{"formula": "BaMn2PAs", "sg": "I4mm", "case": "(100) surface, 5.7 Å thick layer", "xc": "PBEsol", "electronic density of states near the Fermi level (within about 0.2 eV) [states/eV per atom]": 0.683, "spin polarisation near the Fermi level [%]": -29.71, "highest spin magnetic moment among all atomic sites [Bohr magnetons]": 2.785}
{"formula": "ordered In0.625Ga0.375Te0.25Se0.5S0.25", "sg": "Pm", "xc": "r2SCAN+D3(BJ)", "atomic volume [Å³ per atom]": 28}